DFT results

At the r2SCAN ΔSCF on r2SCAN+rVV10 geometries level, a surface Rh atom (bonded to 9 Rh, and to Ru of the adsorbate; level with the adsorbate-free surface's top heavy atom) beside the adsorbed product of the step Ru(dmbd)(CO)3 → Ru(dmbd)(CO)2* + CO* (dmbd = 2,3-dimethylbutadiene) on adsorbate-free Rh (111) facet (surface coverage 1.01 nm⁻²) (remark: its lab check passed, but had no case like this; the product may have lower forms) shows a Rh 3d5/2 core-level binding energy relative to E<sub>F</sub> (calibrated against one experimental peak) of 306.92 eV, a Rh 3d5/2 binding energy shift relative to the substrate peak of -0.30 eV, a Rh 3d5/2 CLS in the initial-state approximation, relative to the substrate peak of -0.37 eV and a final-state (screening) contribution to the Rh 3d5/2 binding energy shift from the substrate line of 0.07 eV.